Calculated properties

- tricarbonyl(1,3-cyclohexadiene)ruthenium adsorbed on bare θ-TaN(0001), ending in Ta, coverage 1.12 per nm², intact: r2SCAN+rVV10 (remark: the surface is metastable, as it has a lower form) shortest Ru-Ta bond length between adsorbate and surface 2.76 Å, shortest C-Ta bond length between adsorbate and surface 2.16 Å, shortest O-Ta bond length between adsorbate and surface 2.14 Å, largest C-O bond length change, adsorbed minus free molecule 0.288 Å, largest Ru-C bond length change, adsorbed minus free molecule 0.158 Å, maximum adsorption-induced C–C bond length change -0.011 Å